Calculated properties

C dopant on the Si lattice site at the positive (interstitial) Frank partial in Si (Fd-3m) (Burgers vector 1/3⟨111⟩, line along ⟨110⟩, fault plane (111), core structure: 5/7 ring, with every atom fourfold, one defect per 15.4 Å of line) was studied in HSE06 on r2SCAN geometries (remark: the same calculation in r2SCAN missed its lab check), where its defect–dislocation binding energy at EF = EV + 0.19 eV, positive for attraction equals 1.69 eV and its defect–dislocation binding energy at EF = EV + 0.8 eV, positive for attraction equals 1.69 eV. Within dielectric-dependent r2SCAN hybrid on r2SCAN geometries, hydrogen interstitial at the Lomer edge dislocation in Ge (Fd-3m) (Burgers vector 1/2⟨110⟩, line along ⟨110⟩, glide plane (001), core structure: 5/7 ring, one defect per 16.1 Å of line) (remark: the same calculation in r2SCAN missed its lab check in Si; an electronic state is unsure; the crystal between the cell's cores is strongly sheared) is found to have a binding energy to the dislocation, positive if they attract, Fermi level 12% of the way up the gap, charge 0 at the core and +1 in the bulk of 0.65 eV.